Computed values

Calculations on the aqueous cleavage of the Si-O bond of Si(OH)3-OGe(OH)3 (a cluster model of SiGe's oxide) by HO2⁻ (keeping its O-O bond) (3 further explicit waters, etchant at 1 mol/L, associative path) with ωB97M-V/SMD//B3LYP-D4 (remark: this method missed its lab check) yield an electronic energy of the pre-reaction complex with respect to the separated reactants of -97.4 kJ mol⁻¹, an electronic energy of the Si–O bond-forming first transition state with respect to the separated reactants of -72.1 kJ mol⁻¹, an electronic energy of the intermediate (IM, adduct) relative to the separated-reactant asymptote of -88.7 kJ mol⁻¹, an electronic energy change from the isolated reactants to transition state 2 (Si-O bond dissociation) of -45.8 kJ mol⁻¹ and a relative electronic energy of the product complex (separated reactants set to zero) of -83.8 kJ mol⁻¹.